Calculated properties

Task: estimate the HSE06 result for a defect pair of a hafnium-for-aluminum substitution and a vacant oxygen site (Hf_Al–Va_O) in θ-Al2O3 (charge 0, spin 1/2, on the Al site with 6 O at a mean 1.93 Å and the O site with 3 Al at a mean 1.79 Å, about Cs symmetry, nucleus: Al with 4 O at 1.74 to 1.80 Å, 5.07 Å from the atom with the most spin, mean of 2 alike) (remark: the isotropic part lacks core polarization).
Answer: principal ²⁷Al hyperfine value (smallest in size) 12.6 MHz, principal ²⁷Al hyperfine value (middle in size) 12.7 MHz and principal ²⁷Al hyperfine value (largest in size) 15.7 MHz

Task: estimate the RPBE//rev-vdW-DF2 result for CH3* → CH2* + H* on CH3-precovered Ru(10-15) (7.4 CH3/nm²) (in-plane cell area 1.35 nm²) (remark: not checked against measurements).
Answer: reaction energy (each species adsorbed separately) -0.13 eV

Q: What does LAK on r²SCAN geometries give for an O atom (bonded to 2 Ga and 1 Zn; 2.52 Å from the defect) at an O vacancy with one H 4.2 Å away (charge -1; as H on metal; the missing O was bonded to 2 In and 1 Zn; the metals nearest to the vacant site are In at 1.6 Å, In at 1.8 Å, Zn at 2.2 Å, Zn at 2.6 Å and In at 3.4 Å) in low-density amorphous InGaZnO4 (5.24 g/cm³) (remark: such values missed their lab check; a learned potential made the glass; metals trap two of the electrons, and in HSE06 such forms are almost never as stable as charge +1)?
A: The quadrupole coupling C_Q of ¹⁷O is 4.58 MHz.

Q: What does binary-encounter-Bethe (BEB) theory on G0W0 levels//ωB97X-D3(BJ) give for gaseous mmp (name: 1-methoxy-2-methyl-2-propoxyl radical) (remark: not checked against measurements)?
A: The electron energy at the peak of the ionization cross section is 80 eV.

Task: estimate the CCSD(T) with measured sublimation enthalpies result for the reaction Ir(CH2CHCH2)(CO)3(g) → Ir(s) + 3/2 C2H2(g) + 3 CO(g) + H2(g).
Answer: reaction enthalpy at 298 K 4.14 eV

Task: estimate the r²SCAN+rVV10 on rescaled rev-vdW-DF2 geometries result for N diffusion toward the bulk at the Al-terminated Al3Ta(110) surface (1.4 N/nm², most stable site at depth ≤ 2.15 Å → most stable site at 2.15–5 Å depth) (remark: not checked against measurements).
Answer: overall barrier (without zero-point energy) 1.32 eV

Q: What does rev-vdW-DF2 on r²SCAN+rVV10 geometries give for one Sc atom on free-standing monolayer 1H-MoTe2 with one Mo vacancy (remark: not checked against measurements; a trap on the path costs more to leave; leaving the opening costs more)?
A: The barrier to pass through the sheet from where it lands is 0.26 eV.

Q: What does HSE06 give for a barium-for-indium substitution (Ba_In) in c-In2O3 (S6 site of the In sublattice, net charge -1) (remark: rough, as an atom is too loosely held to be harmonic)?
A: The on-site force constant of Ba (softest direction) is 4.5 eV/Å², the on-site force constant of Ba (intermediate direction) is 14.3 eV/Å² and the on-site force constant of Ba (stiffest direction) is 14.3 eV/Å².

Task: estimate the harmonic transition-state theory on optB88-vdW//rev-vdW-DF2 result for TaBr5(ads) → TaBr4(ads) + Br(ads) on TaSi2(10-12) (Si termination, Cl precoverage 7.9 nm⁻²) (in-plane cell area 1.53 nm²) (remark: the same calculation in rev-vdW-DF2 missed its lab check on clean surfaces' barriers; the surface itself rearranges; the layer rearranges into a lower form than its reference; counts from the reactant's rearranged layer; the top may be too high, as its layer is in a higher form than the reactant's; may include a further rebuilding of the surface; may be too fast, as any rise to the separated fragments isn't counted).
Answer: log10 of the forward rate constant in s⁻¹ (200 °C) 1.1, log10 of the forward rate constant in s⁻¹ (300 °C) 3.2 and log10 of the forward rate constant in s⁻¹ (400 °C) 4.6

Q: What does r²SCAN with half a core hole give for an O atom (neighbours Ga at 1.86 Å (which has 4 O), Ga at 2.12 Å (5 O), In at 2.18 Å (6 O), In at 2.20 Å (6 O)) in amorphous oxide of In and Ga in the atomic ratio 1:2 (undefected host, quenched structure no. 1, broadening width 1 eV, energies corrected to reproduce the experimental peak in ZnO) (remark: not checked against measurements; a learned potential made the glass)?
A: The peak cross-section of the O K-edge absorption (1st of 3 peaks) is 1.43 Mb, the peak cross-section of the O K-edge absorption (2nd of 3 peaks) is 0.89 Mb and the peak cross-section of the O K-edge absorption (3rd of 3 peaks) is 0.62 Mb.

Q: What does HSE06 give for a chromium-for-hafnium substitution (Cr_Hf) in ordered Hf0.5Zr0.5O2 (space group Pc) (polar orthorhombic phase, Hf and Zr in alternate (001) planes, charge 0, spin 1, about C1 symmetry, nucleus: O with 1 Cr at 1.97 Å, 2 Zr at 2.15 to 2.28 Å and 1 Hf at 2.40 Å, 1.97 Å from the atom with the most spin)?
A: The isotropic ¹⁷O hyperfine coupling a is 4.46 MHz, the axial ¹⁷O hyperfine coupling b (A∥ = a + 2b) is 4.24 MHz, the quadrupole coupling eQVzz/h of ¹⁷O is -3.16 MHz, the field-gradient asymmetry η is 0.58, the net spin on the atom (in its Voronoi cell) is -0.031 electrons and the net s spin on the atom (in its PAW sphere) is -0.002 electrons.

Task: estimate the LC-ωPBE-D3(BJ)/SMD//B3LYP-D4 result for Sn-O bond cleavage of the Sn(CH3)(OH)2-OSn(OH)2CH3 cluster for a tin-oxo resist, by H2PO4⁻ anion in aqueous solution (explicit solvation by 3 further H2O, 1 mol dm⁻³ etchant, mechanism in which the metal first coordinates the new ligand) (remark: this method missed its lab check; the change with temperature is unreliable; rough, as its top isn't a saddle; the metal has fewer neighbors than in many solids, so may react far more easily than its film; the metal may hold too few waters; ωB97M-V's barriers on metals are below measured ones; forms with a further bridge, which can be much lower, were left out).
Answer: log10 of the Eyring rate per bond in s⁻¹ (80 °C, 1 mol/L of etchant) 9.4 and log10 of the Eyring rate per bond in s⁻¹ (160 °C, 1 mol/L of etchant) 10.2

Task: estimate the r²SCAN+rVV10 result for polar orthorhombic (Pca21) ZrO2 with Mg on 6.25% of the cation sites and W on 6.25% of the cation sites (stress-free, one quasi-random Zr28Mg2W2O64 cell).
Answer: mean Bader charge of Mg 1.77 e, mean Bader charge of Zr 2.69 e, mean Bader charge of W 3.14 e and mean Bader charge of O -1.33 e

Q: What does r2SCAN give for polar orthorhombic (Pca21) ZrO2 ((101) film at -2% biaxial strain, uniform polarization reversal with the polar and spacer layers swapping roles) (remark: not checked against measurements)?
A: The switching barrier is 31.8 meV per formula unit and the spontaneous polarization (half the charge switched along c) is 56.5 μC/cm².

Task: estimate the r²SCAN+rVV10 result for the reaction O-Co(C5H5)* + H2 → O-CoH* + CpH (co-reactant's ligand exchange; following O-H* + CoCp2 → O-Co(C5H5)* + CpH; the grafted Co is bonded to one O and one OH of the surface) on α-cristobalite SiO2(101) with 4.9 single silanols per nm² (1.63 nm² cell) (remark: not checked against measurements; the reference surface isn't in its lowest form).
Answer: desorption energy of the gaseous product 1.15 eV

Q: What does HISS + transition-state theory with a kT/h prefactor give for a Si dangling bond (backed by three Si) near the interface of SiO2 on Si(001) (model 3) (0.8 Å into the Si from interface 2, total charge 0, reaction: Si• + H2O → Si-OH + H) (remark: one path at one site in one model; the bonds that change differ from those named; the released atom ends up bonded, not free; the products have a lower arrangement; not checked against measurements)?
A: The log10 of the zero-point-corrected reverse rate per second (at 125 °C) is 0.2 and the log10 of the zero-point-corrected reverse rate per second (at 400 °C) is 5.6.

Task: estimate the TASK on r²SCAN geometries result for ZnO (P63mc) with Pb on 1.39% of the Zn sites (5.9×10²⁰ cm⁻³) (periodic array of neutral dopants, at the undoped r2SCAN lattice, no spin-orbit coupling) (remark: not checked against measurements).
Answer: shift of the valence band edge on doping (aligned at the host's cores) 0.007 eV, spectral weight kept by the valence band edge 97 %, share of the valence band edge on Pb 0.0 %, shift of the conduction band edge on doping (aligned at the host's cores) 0.209 eV, spectral weight kept by the conduction band edge 83 % and share of the conduction band edge on Pb 4.3 %

Q: What does harmonic transition-state theory on RPBE//rev-vdW-DF2 give for the reaction AlH(EtCp)* → AlH* + (EtCp)* on Al/Ru-terminated RuAl(110) (remark: an adsorbate's ring lies on the surface, and has nearly left its metal)?
A: The log10 of the forward rate constant in s⁻¹ (200 °C) is 9.8, the log10 of the forward rate constant in s⁻¹ (300 °C) is 10.5 and the log10 of the forward rate constant in s⁻¹ (400 °C) is 11.1.

Q: What does r2SCAN give for a defect pair of an yttrium-for-aluminum substitution and interstitial hydrogen (Y_Al–H_i) in 2H-AlN (in the q = +1 charge state) (remark: such values missed their lab check, which had only other elements)?
A: The initial-state Al 2p binding-energy shift from the perfect crystal (mean over 3 atoms 2.1 Å from the defect's centre) is 0.87 eV and the initial-state Al 2p binding-energy shift from the perfect crystal (mean over 3 atoms 3.8 Å from the defect's centre) is 0.48 eV.

Q: What does optB86b-vdW give for a bilayer of GaSe-type Ga2SSe (Se-Ga-Ga-S from the bottom) on GaS in AbbA AbbA stacking (sites lettered from the bottom, anions in capitals, strained to a common lattice) (remark: not checked against measurements)?
A: The electrostatic potential step (vacuum above minus below) is -271.5 mV.

Q: What does r²SCAN+rVV10//rev-vdW-DF2 give for the H-transfer step from adsorbed CH2 to the Rh(100) surface, CH2* → CH* + H* (remark: not checked against measurements)?
A: The reaction energy (each species adsorbed separately) is -0.81 eV.

Q: What does r²SCAN molecular dynamics give for one impact of a neutral 25 eV Ar atom on silicon (111) capped with CH3, one group per top silicon atom (θ = 0°, aim point 0.1 Å from the topmost Si atom, impact parameters 0.96 Å to H at 2.3 Å above the top and 0.99 Å to H at 2.3 Å above the top, T = 0 K, depth positive below the host's topmost atom and negative above) (remark: one trajectory, not a mean)?
A: The gain in potential energy (at 112.8 fs) is 15.31 eV, the gain in potential energy (at 153.6 fs) is 14.26 eV, the gain in potential energy (at 194.1 fs) is 13.35 eV, the gain in potential energy (at 234.5 fs) is 12.87 eV, the gain in potential energy (at 275.1 fs) is 10.81 eV and the gain in potential energy (at 315.1 fs) is 10.09 eV.

Task: estimate the rev-vdW-DF2 result for the reaction Ti(N(CH3)2)2Cl2* + H* → Ti(N(CH3)2)2Cl* + HCl* on Si-terminated C54-TiSi2(111) precovered with 13.9 H per nm² (in-plane cell area 1.36 nm²) (remark: the barrier may be too high, as the path starts above the reactants' lowest state; the surface itself rearranges; the layer rearranges into a higher form than its reference, and a lower one may exist; may include a further rebuilding of the surface).
Answer: Ti-Cl distance in the transition state (breaking bond) 3.20 Å, Cl-H distance in the transition state (forming bond) 1.35 Å, magnitude of the transition state's imaginary frequency (rigid slab) 73 cm-1, net Bader charge on the adsorbate in the transition state 0.39 e and zero-point correction to the forward barrier -0.05 eV

Q: What does HSE06 give for a defect pair of a zirconium-for-hafnium substitution and a zirconium-for-hafnium substitution (Zr_Hf–Zr_Hf) in HfO2 (hafnium oxide) (space group Pca21) (charge -1, spin 1/2, about C1 symmetry, nucleus: Zr with 7 O at 2.08 to 2.40 Å, part of the defect, 3.23 Å from the atom with the most spin) (remark: hardly checked against measurements for such a metal; much of the isotropic part may be the PAW potential's error; the isotropic part is numerically unsure by about 3 MHz; the electron may be partly the host's own; the orbital term is left out, and may be large; the isotropic part lacks core polarization)?
A: The principal ⁹¹Zr hyperfine value (smallest in size) is 27.8 MHz, the principal ⁹¹Zr hyperfine value (middle in size) is 48.8 MHz and the principal ⁹¹Zr hyperfine value (largest in size) is 60.3 MHz.